Simulation summary

We ran ωB97M-V//r2SCAN+rVV10 on the etch step (*O)SiF3 + HCl(g) → *OH + SiClF3(g) (HCl breaking the last Si-O back bond; once the site has reacted with 1 HF) on α-quartz SiO2(0001) with 9.7 geminal silanols per nm² (1.44 nm² cell) (remark: r2SCAN+rVV10 missed its lab check on barriers) and found that its forward activation barrier starting from the adsorbed reactant is 1.58 eV, its transition state energy with respect to the separated reactants is 1.38 eV, its reverse activation energy from the adsorbed products is 1.45 eV and its overall activation energy with desorption included, taken as the largest climb from any state to a later one is 1.58 eV. When the reaction SiH3CH3(g) → SiH2CH3* + H* (dissociative adsorption) at the two atoms of one dimer (bare Si and bare Si) on clean Si(001)-(2×1) under −1.5% biaxial strain (2.29 nm² supercell) is calculated with rev-vdW-DF2//r2SCAN+rVV10 (remark: r2SCAN+rVV10 missed its lab check on barriers), the surface reaction barrier from the adsorbed reactant, E_act is 0.36 eV, the ETS relative to separated reactants is -0.16 eV and the reverse activation barrier Ea(rev) is 1.94 eV.